First-principles data

* orthorhombic Al1 Cd1 Sb1 Se1 (Pca2_1, no. 29): r2SCAN+rVV10 ρ 4.96 g/cm3, ΔE vs. competing phases 12 meV atom⁻¹, cohesive energy (E_coh) 3.14 eV per atom
* monoclinic Na4 S8 Sn3(11-1) slab (C2/c, no. 15): r²SCAN surface energy 0.25 J/m2
* rhombohedral Al2 O6 Sr3 (R-3m, no. 166): HSE06 ΔEf -3.01 eV per atom [measured: Al2 O6 Sr3 (Pa-3): formation enthalpy = -3544.7 kJ/mol (298 K)]
* monoclinic Ag1 Ir1 O8 S2 (C2/m, no. 12): HSE06 calculated smallest valence-to-conduction band separation at the same k-point 3.66 eV, calculated band gap in the presence of spin-orbit coupling 3.66 eV, ρ 5.19 g/cm3, ΔE vs. competing phases -16 meV atom⁻¹